First-principles data

cubic SiC (#216), In_Si substitutional defect at a 90° Shockley partial with Si core, Burgers vector 1/6⟨112⟩, line along ⟨110⟩, glide plane (111), core structure: glide set, with the double-period reconstruction, one defect per 12.3 Å of line; r2SCAN (remark: not checked against measurements); (+1/-1) transition level above the bulk valence band maximum for the defect at the dislocation core: 0.80 eV; charge transition level ε(0/-1) in the bulk, relative to the VBM: 0.29 eV